DFT results

Calculations on a Cl atom (bonded to 3 Ir of the surface) of reacted MoOCl4 (split into Cl3MoO (on Ir) and Cl (on Ir)) on Ir(111) (clean surface) (adsorbed at a surface density of 0.98 × 10¹⁴ per cm²) with r2SCAN+rVV10 (remark: other products may be lower) yield a shortest Cl–Ir bond length to the surface of 2.47 Å, a max. Cl-Ir bond length (adsorbate-substrate) of 2.50 Å and a height relative to the topmost heavy atom of the surface before adsorption of 1.9 Å.
Calculations on thermal ALD of CuAl2 on Al-terminated θ-CuAl2(001) from Cu(P(CH3)3)(acac), then Al(C2H5)3 (doses: 10 Pa for 2 s then 100 Pa for 10 s, with 5 s purges, acac: acetylacetonate) with a mean-field microkinetic model on rev-vdW-DF2 (worse than guessing on published processes) (remark: this model missed its lab check; the precursor already loosens a ligand as it lands; the model has no sink for the precursor's carbon, so any that stays limits growth; saturation is unsure, as dense layers rebuild the surface; no growth of CuAl2, with solid Al2O3 favoured; that may be false, as this functional puts deposition too far uphill; the co-reactant alone keeps depositing its own metal; not yet steady) yield a net areal density of Al atoms added per cycle at 400 °C of 0.0071 atoms/nm² and a net areal density of Cu atoms added per cycle at 400 °C of 0.00 atoms/nm².
With r2SCAN on r2SCAN+rVV10 geometries, we obtain for a surface O atom (bonded to 3 Mo, and to Al of the adsorbate; 0.2 Å above the adsorbate-free surface's top heavy atom; one of 2 alike) beside reacted AlMe2(OiPr) (split into C4H10AlO (on Mo and O) and CH3 (on Mo)) on p(2×1)-O/Mo(110) (0.5 ML, threefold hollow) (adsorbed at a surface density of 0.89 × 10¹⁴ per cm²) (remark: other products may be lower) an atoms-in-molecules (AIM) charge on O in the ground state of -1.34 e, a Bader charge on core-ionised O, counting the hole's positive charge of -0.87 e and a spread of initial-state O 1s binding-energy shifts over like sites (maximum minus minimum) of 0.10 eV.
Calculations on the point defect Oᵢ in α-quartz O₂Si (C1-symmetric defect with net charge -1) with PBEsol at r2SCAN's lattice yield a length of the shortest O–Si bond at the defect center of 1.712 Å.
Calculations on the reaction O-H* + Mo(PhEt)2 → O-Mo(PhEt)(PhEt·H)* (Mo(PhEt)2 = bis(ethylbenzene)molybdenum) at a full inhibitor layer of (dimethylamino)trimethylsilane (bound by SiMe3(NMe2) + H* → SiC3H9* + C2H7N; 2.7 per nm²), less one molecule per cell, on amorphous Al₂O₃ with 7.2 OH/nm² (cell footprint 1.11 nm², gas pressure set to 10 Pa) with transition-state theory on optB88-vdW//r2SCAN+rVV10 (remark: not checked against measurements; crowded by its periodic images; one patch of a glass that a learned potential made; the product can fall back, so it assumes a further step that takes 1 s; the slab has a lower form; with estimated vibrations) yield a log10 of net reaction events per site per second at 150 °C, disregarding competing reactions of -15.1, a log10 of net reaction events per site per second at 250 °C, disregarding competing reactions of -15.2 and a log10 of net reaction events per site per second at 350 °C, disregarding competing reactions of -15.4.
With r2SCAN+rVV10//rev-vdW-DF2, we obtain for the surface reaction HCOOH_ads → COOH_ads + H_ads on single-crystal Ru(101̄1) (remark: the same calculation in rev-vdW-DF2 missed its lab check) a transition-state energy relative to the adsorbed reactant of 0.06 eV and an ETS − E(gas-phase reactant) of -1.30 eV.
With LAK + Boltzmann transport with a constant mean free path, we obtain for C15 ZrMo2 (Fd-3m) (r2SCAN structure) (remark: the same calculation in r2SCAN missed its lab check) an apparent carrier conc. n_Hall at 295 K (from magnitude of avg. RH) of 49.7 ×10²² cm⁻³ and a Hall mobility at 295 K divided by the mean free path in nm of 0.102 cm²/(V s).
Calculations on the gas-phase reaction ZnMe2(CO) → ZnMe2 + CO with CCSD(T)//PBE0-D3(BJ) (remark: not checked against measurements; a ligand is only loosely held) yield a reaction enthalpy for bond cleavage at 298 K of 3.1 kJ mol⁻¹.
Calculations on a single Au adatom on bare AlN(10-10) with PBEsol (remark: the same calculation in r2SCAN+rVV10 missed its lab check on barriers) yield a hopping barrier along the easiest diffusion direction of 0.409 eV and an Ed (hopping, second easiest direction) of 0.762 eV.
Calculations on the reaction Ta(NH)I5* → TaI5* + NH* on N-terminated ε-TaN(10-11) with harmonic transition-state theory on r2SCAN+rVV10//rev-vdW-DF2 (remark: the same calculation in rev-vdW-DF2 missed its lab check on barriers; may include the slab's own magnetism; a pose with a barely broken bond is lower; the path may rise further; the barrier may be far too high, as the path may not begin at the reactant's lowest pose; only an estimate, as no saddle converged; a reactant or product has no intact minimum) yield a base-10 logarithm of the forward reaction rate constant in s⁻¹ at 200 °C of 7.8, a base-10 logarithm of the forward reaction rate constant in s⁻¹ at 300 °C of 8.7 and a base-10 logarithm of the forward reaction rate constant in s⁻¹ at 400 °C of 9.4.
With r2SCAN+rVV10, we obtain for polar o-HfO₂ with 3.12% of the cations replaced by Ca and 1.56% of the O sites left vacant as compensation (in-plane lattice fixed to the polar phase's (001) plane at -3% biaxial strain, most stable orientation of this phase, one Hf₃₁CaO₆₃ special quasirandom structure) (remark: not checked against measurements) a pseudocubic short-axis length of 4.871 Å, a bpc (apc ≤ bpc ≤ cpc) of 5.078 Å and a max(apc, bpc, cpc) of 5.294 Å.
Calculations on MoCl5 adsorbed on a full inhibitor layer of acetylacetone (enol) (bound by Hacac + OH* → C5H7O2* + H2O; 2.0 per nm²), less one molecule per cell, on amorphous TiO₂ with 4.1 OH/nm² (cell footprint 1.46 nm², gas pressure set to 10 Pa) with transition-state theory on optB88-vdW//r2SCAN+rVV10 (remark: not checked against measurements; one patch of a glass that a learned potential made; with estimated vibrations) yield a base-10 logarithm of the equilibrium fractional coverage of the intact adsorbate at 400 °C, without reactions of -4.2.
Calculations on the reaction Si-CH3 + HCl → Si-Cl + CH4 of one molecule with one Si-CH3 bond in hydrogenated amorphous silicon carbonitride (SiCN:H) with 39% H (modelled as Si36N22C28H54) (at one 1.87 Å bond picked as typical, with the attacked Si bonded to 1 H and 3 C, and the leaving C to 3 H and 1 Si at angles of 105°, 113° and 114° to the bond, at the transition state) with r2SCAN+rVV10 (remark: the glass is a bond-switching model; the highest of 2 saddles; a higher saddle may lie on the way) yield a net charge on the attacked Si by Bader partitioning of 2.68 e, a Bader charge q(C) of the leaving atom of -0.62 e, a QTAIM charge of the molecule's Cl atom of -0.74 e and a transferred-H Bader charge of 0.30 e.
Calculations on the gas-phase reaction LiEt → LiH + C2H4 with PBE0-D3(BJ) (remark: not checked against measurements; the saddle lies below the separated products) yield a ΔH‡_298K for a single step of 67.0 kJ mol⁻¹ and an entropy of activation at 298 K and 1 bar (one step) of -13 J/(mol K).
Calculations on the aqueous cleavage of the Si-O bond of Si(OSiH3)F2-OSiH3 (a cluster model of SiO2) by HF2⁻ (3 further explicit waters, etchant at 1 mol/L, associative path) with PBE0-D3(BJ)/SMD//B3LYP-D4 (remark: this method missed its lab check) yield a free energy of activation ΔG_act (25 °C, max. rise from reactants or any prior minimum) of 39.4 kJ mol⁻¹ and a common logarithm of the transition-state theory (TST) rate per bond per second in 1 molar etchant at 25 °C of 5.9.
With LAK on r2SCAN geometries, we obtain for an O atom (bonded to 2 In and 1 Ga; 3.62 Å from the defect) at an O vacancy holding one H (charge +1; as H on metal; the missing O was bonded to 2 In and 1 Zn; nearest metals In at 2.0 Å, In at 2.2 Å, Zn at 2.6 Å, Ga at 3.4 Å and Ga at 3.6 Å) in amorphous InGaZnO₄ (remark: such values missed their lab check; a learned potential made the glass; includes a lasting rearrangement of the glass) a NQCC C_Q for ¹⁷O of 5.64 MHz.
With HSE06 ΔSCF on r2SCAN+rVV10 geometries, we obtain for an S atom (in CH3O3S; bonded to 3 O and C) of reacted MeSO3H (split into CH3O3S (on Si) and H (on N)) on NH₂/NH-terminated a-Si₃N₄ (4.3 NH₂ nm⁻², 4.3 NH nm⁻²) (adsorbed at a surface density of 0.86 × 10¹⁴ per cm²) (remark: its lab check passed, but had no case like this; one small patch, and a learned potential made the glass; the surface is metastable, as it has a lower form; other products may be lower) a binding energy Eb of the sulfur 2p3/2 level with respect to the vacuum level of the surface without adsorbates (calibrated to one measured line) of 173.43 eV.
Calculations on an O atom (bonded to 4 In; 2.79 Å from the defect) at interstitial H (charge -1; as H on metal; nearest metals In at 1.8 Å, In at 2.1 Å, In at 2.9 Å, In at 2.9 Å and In at 3.2 Å) in amorphous In-Ga-Zn-O (In:Ga:Zn = 10:1:1) with LAK on r2SCAN geometries (remark: such values missed their lab check; a learned potential made the glass; usually not the lowest form at this charge) yield a NQCC C_Q for ¹⁷O of -1.90 MHz.
Calculations on the Σ7 (21-30)[0001] symmetric tilt grain boundary in hcp Ti with r2SCAN (remark: r2SCAN puts another bulk phase lower; a lower structure may exist; may depend on the cell's size; the boundary is a wide layer) yield a r_max of interstitial sites (site centre to nearest nucleus) of 2.02 Å.
Calculations on the reaction C6H6N* + H* → aniline at a full inhibitor layer of aniline (bound by aniline + OH* → C6H6N* + H2O; 4.2 per nm²) on amorphous HfO₂ with 6.7 OH/nm² (1.19 nm² surface unit cell) with r2SCAN+rVV10 (remark: an unconfirmed saddle; one patch of a glass that a learned potential made) yield a Bader charge on the reacting O atom in the transition state of -1.33 e, a Bader charge on the reacting Hf atom in the transition state of 2.69 e, a Bader charge on the reacting H atom in the transition state of 0.60 e and a Bader charge on the reacting N atom in the transition state of -1.33 e.
Calculations on gaseous [Cu(iPr-amd)]2 (name: (N,N'-diisopropylacetamidinato)copper dimer) with ωB97M-V//ωB97X-D3(BJ) yield an energy change of the cation on relaxation from the neutral geometry of -0.22 eV.
With RPBE//rev-vdW-DF2, we obtain for the reaction CH2CHCH2NC* → CH2CHCHNC* + H* on Ni-terminated δ-Ni2Si(100) (axes b < a < c) a transition-state energy relative to the adsorbed reactant of 1.04 eV.
With r2SCAN, we obtain for w-AlN:Sc with Sc at 41.7% of cation sites, located in every other (0001) cation plane (Al₂₈Sc₂₀N₄₈ cell relaxed to zero stress, spatially uniform P reversal passing through the layered hexagonal configuration) a ½ΔP on switching, c-axis component of 111.6 μC/cm².
Calculations on an In atom (bonded to 5 O at 2.09 to 2.19 Å) in amorphous In-Ga-Zn-O (In:Ga:Zn = 1:1:4) (defect-free quenched configuration #4) with LAK on r2SCAN geometries (remark: such values missed their lab check, which had only other elements; a learned potential made the glass) yield a C_Q(¹¹⁵In) of 294 MHz.